r²SCAN predicts that N at the symmetric (112̄2)[11̄00] tilt GB in Ru (hcp) (1.06 solute atoms/nm²) (remark: this method missed its lab check) has a ΔE_seg of the lowest-energy segregation site vs. the most stable bulk Ru site (negative = favourable) of -0.66 eV.